{"compound": "rutile TiO2", "space_group": "P42/mnm", "system": "Os on Ti's site, charge +3, spin 1/2, about D2h symmetry, nucleus: Ti with 6 O at 1.85 to 2.07 Å, 3.07 Å from the atom with the most spin, mean of 2 alike", "method": "HSE06", "remark": "not checked against measurements; the sign means little, as η is near 1", "quadrupole coupling constant eQV_zz/h for titanium-47 [MHz]": 12.1, "electric field gradient asymmetry parameter": 0.93}